First-principles data

HSE06 at r2SCAN's lattice run on carbon in No. 227, N_C-O_C complex, q = +1, C3v finished: average N–C bond length over 3 bonds to the defect N = 1.455 Å, average O–C bond length over 3 bonds to the defect O = 1.505 Å